First-principles data

Compound & Case & Method & Remark & Result \\
\hline
amorphous SiO2 with 4.1 OH per nm² & reaction Ru(tmm)(CO)3 → Ru(tmm)(CO)2* + CO (Ru(tmm)(CO)3 = tricarbonyl(trimethylenemethane)ruthenium), 1.45 nm² cell & r2SCAN+rVV10 & one patch of a glass that a learned potential made; the saddle may be that of another motion; the slab has a lower form & Ru-O distance at the transition state (a bond that the reaction forms) 3.19 Å; Ru-C distance at the transition state (a bond that the reaction breaks) 3.33 Å; lower bound on the transition state's imaginary frequency 54 cm-1 \\
β-Si3N4(0001) with 6.0 OH and 6.0 NH per nm² & reaction Ru(dmbd)(CO)3 → Ru(dmbd)(CO)2* + CO (Ru(dmbd)(CO)3 = tricarbonyl(2,3-dimethylbutadiene)ruthenium), 1.50 nm² cell & r2SCAN+rVV10 & the slab has a lower form & Ru-O distance at the transition state (a bond that the reaction forms) 2.63 Å; Ru-C distance at the transition state (a bond that the reaction breaks) 2.64 Å; lower bound on the transition state's imaginary frequency 75 cm-1; zero-point correction to the transition-state energy (relative to the separated reactants) -0.03 eV \\
bare ruthenium(0001) & reaction Ru(acac)2(CO)2 → Ru(acac)(CO)2* + acac* (Ru(acac)2(CO)2 = bis(acetylacetonato)dicarbonylruthenium), slab cell with a surface area of 1.57 nm² & r2SCAN+rVV10 & crowded by its periodic images & Ru-O distance at the transition state (a bond that the reaction breaks, shorter of two) 2.47 Å; Ru-O distance at the transition state (a bond that the reaction breaks, longer of two) 5.21 Å; lower bound on the transition state's imaginary frequency 68 cm-1 \\
amorphous HfO2 surface with an OH density of 6.7 nm⁻² & reaction RuCpEt(CO)2 → Ru(C5H5)(CO)2* + Et* (RuCpEt(CO)2 = dicarbonyl(cyclopentadienyl)(ethyl)ruthenium), slab cell with a surface area of 1.19 nm² & r2SCAN+rVV10 & a structure isn't fully relaxed; one patch of a glass that a learned potential made; the saddle may be that of another motion & Ru-O distance at the transition state (a bond that the reaction forms) 2.85 Å; C-Hf distance at the transition state (a bond that the reaction forms) 2.41 Å; Ru-C distance at the transition state (a bond that the reaction breaks) 3.39 Å; lower bound on the transition state's imaginary frequency 81 cm-1 \\
bare molybdenum(110) & reaction RuO4 → Ru* + O* + O* + O* + O*, slab cell with a surface area of 1.12 nm² & r2SCAN+rVV10 & - & Ru-O distance at the transition state (a bond that the reaction breaks) 1.93 Å; lower bound on the transition state's imaginary frequency 68 cm-1; zero-point correction to the transition-state energy (relative to the separated reactants) -0.04 eV \\
disordered RuO2 layer on Ru(0001), with 3.8 OH per nm² (a model of ruthenium's native oxide) & reaction RuO4 → RuO3* + O*, 1.57 nm² cell & r2SCAN+rVV10 & one patch of a glass that a learned potential made & Ru-O distance at the transition state (a bond that the reaction breaks) 2.57 Å; lower bound on the transition state's imaginary frequency 126 cm-1 \\
adsorbate-free Pt(111) & reaction RuO4 → RuO3* + O* (dissociative adsorption), lateral cell area of 1.07 nm² & r2SCAN+rVV10 & - & Ru-O distance at the transition state (a bond that the reaction breaks) 2.06 Å; lower bound on the transition state's imaginary frequency 109 cm-1 \\